DFT results

r2SCAN+rVV10 run on α-cristobalite SiO2(101) terminated by 4.9 non-geminal single silanol groups per nm², reaction O-SiMe3* + GaMe3 → O-GaMe2* + SiMe4 (inhibitor's displacement; following O-H* + SiMe3(NMe2) → O-SiMe3* + HNMe2; the grafted Si is bonded to one O of the surface), 1.63 nm² cell finished: d(Ga–O) at the TS (bond formed) = 1.96 angstrom, d(Si–C) at the TS (bond formed) = 2.34 angstrom, transition-state interatomic distance of the Si–O bond broken in the reaction = 2.14 angstrom, transition-state interatomic distance of the Ga–C bond broken in the reaction = 2.11 angstrom, lower bound on ν‡ (imaginary mode, absolute value) = 187 cm⁻¹
ωB97M-V//ωB97X-D3(BJ) run on the gas-phase reaction Si(CH3)3(OCH3) + HOSiH2OSiH2OH → Si(CH3)3(OSiH2OSiH2OH) + CH3OH, path: proton relay through the neighboring OH; second reactant: a molecular model of a pair of neighbouring silanols; surface modeled: silica (remark: not checked against measurements; the direct proton transfer may be lower) finished: enthalpy of the singlet transition state relative to the separated reactants at 298 K = 108.4 kJ/mol
B3LYP-D4/C-PCM run on aqueous oxidation of the Si-Si bond of SiH(OH)-SiH2 in the ring SiH(OH)(SiH2)4 (a cluster model of amorphous silicon) by H2O2, 3 further explicit waters, etchant at 1 mol/L, multistep oxidation (remark: this method missed its lab check) finished: Gibbs free energy increase at 25 °C between the two points that define the ωB97M-V barrier = 76.9 kJ/mol
r2SCAN+rVV10 run on clean (110) surface of molybdenum, C atom (in C6H5S; bonded to H and 2 C, and to Mo of the surface; C-C 1.43 to 1.46 Å, C-surface Mo 2.23 Å; one of 2 alike) of reacted PhSH (split into C6H5S (on Mo) and H (on Mo)), coverage 0.89 per nm² (remark: other products may be lower) finished: C–H bond length = 1.08 angstrom, height along the surface normal, measured from the adsorbate-free slab's topmost heavy atom = 2.3 angstrom
DD-RSH-CAM run on ordered InAs0.25P0.75 (space group P-43m), oxygen on the phosphorus site, an ordered alloy (remark: a charge may not be stable; this method missed its lab check on levels) finished: zero-phonon line for hole capture in charge state 0 = 0.98 eV, reorganization energy for hole capture by the q = 0 defect = 0.12 eV, PL peak position for radiative hole capture by the 0 charge state = 0.87 eV, free-to-bound emission linewidth at 300 K (hole capture in charge state 0) = 0.18 eV
PBEsol + Boltzmann transport run on bcc Mo(110) under a thin melt-quenched Ru layer, layer of 28 atoms per nm², mean of 2 samples, 112 Å² surface cell (remark: the same calculation in r2SCAN missed its lab check; a learned potential made the layer; so thin a layer can crystallize, which makes the result depend on the cell; the samples are probably one ordered structure) finished: fraction of drift momentum lost in surface scattering, 1 - p (0 if specular) = 0.437, dρ/d(1/t) per surface in the thick-film limit, averaged over transport directions = 4.48 μΩ cm nm, surface-scattering contribution to the resistivity–thickness product per surface, thick-film limit, current along [001] = 5.56 μΩ cm nm, surface-scattering contribution to the resistivity–thickness product per surface, thick-film limit, current along [1-10] = 3.38 μΩ cm nm
ωB97M-V/C-PCM//B3LYP-D4 run on reaction HCl + Si(OH)2(OSiH3)2 → SiH3(OH) + SiCl(OH)2(OSiH3) in aqueous solution, undissociated molecules at 1 mol/L in pure water, no explicit solvent (remark: checked against only a few measurements) finished: G(products) − G(reactants) at 25 °C = 24.0 kJ/mol
r2SCAN ΔSCF on r2SCAN+rVV10 geometries run on hydroxylated monoclinic HfO2 (-111) facet with 2.3 terminal OH and 2.3 μ-OH groups per nm², C atom (bonded to N and 2 C; C-N 1.36 Å, C-C 1.40 to 1.41 Å) of intact adsorbed benzotriazole, coverage 0.76 per nm² (remark: not checked against measurements) finished: core-level C 1s binding-energy shift (relative to C bonded to N and 2 C in gaseous benzotriazole, 1.38, 1.40 and 1.41 Å from its heavy neighbours) = -0.21 eV, initial-state part of the C 1s shift (relative to C bonded to N and 2 C in gaseous benzotriazole, 1.38, 1.40 and 1.41 Å from its heavy neighbours) = 0.80 eV, final-state (screening) part of the C 1s shift (relative to C bonded to N and 2 C in gaseous benzotriazole, 1.38, 1.40 and 1.41 Å from its heavy neighbours) = -1.01 eV
scalar-relativistic MP2 run on isolated B⁰–Tl⁰ atom pair, lowest electronic state found, head-on collision, by centre-of-mass energy (remark: not checked against measurements) finished: apsis of the collision at 300 eV = 0.649 angstrom, apsis of the collision at 1000 eV = 0.4348 angstrom, apsis of the collision at 3000 eV = 0.2838 angstrom
transition-state theory on r2SCAN+rVV10 run on bare Ru(0001), reaction [C4H9S]* + Hf(MeCp)2Me(OMe) → Me* + [C4H9S]Hf(MeCp)2(OMe) (Hf(MeCp)2Me(OMe) = methoxo(methyl)bis(methylcyclopentadienyl)hafnium) at a full inhibitor layer of butanethiol (bound by BuSH → C4H9S* + ½ H2; 5.7 per nm²), less one molecule per cell,, 1.57 nm² cell, gas at 10 Pa (remark: not checked against measurements; from a constrained structure, not a true saddle; the final products' energy is unknown; with estimated vibrations) finished: common logarithm of the net per-site reaction rate in s⁻¹ at 150 °C, competition from other reactions ignored = -40.2, common logarithm of the net per-site reaction rate in s⁻¹ at 250 °C, competition from other reactions ignored = -33.4, common logarithm of the net per-site reaction rate in s⁻¹ at 350 °C, competition from other reactions ignored = -28.7
rev-vdW-DF2 run on Si-terminated IrSi(011) slab with Sb substituted at one Si site 1.5 Å below the surface, axes b < a < c (remark: this method missed its lab check on pure metals; metastable, as the impurity lies lower away from the site) finished: energy change on replacing one silicon atom with antimony drawn from gaseous SbH3 less 3/2 H2, the removed atom going to solid silicon = 0.07 eV
DFT (PBEsol) run on face-centered cubic Pb (remark: not checked against measurements; the lattice has imaginary phonons at 295 K in one or more functionals) finished: squared Drude plasma energy = 90.5 eV²